* CaInAlF6 in P312, #149: r2SCAN clamped-ion dielectric permittivity ε(∞) 2.31, ionic part of the relative permittivity 11.1, refractive index 1.52, optical anisotropy Δn 0.011, reflectance R (hν < Eg) 0.043, electronic polarizability 11.0 Å³ per formula unit
* Ca5SeS4 in C2/m: HSE06 clamped-ion dielectric permittivity ε(∞) 4.54, refractive index 2.13, optical anisotropy Δn 0.004, reflectance R (hν < Eg) 0.131, electronic polarizability 30.6 Å³ per formula unit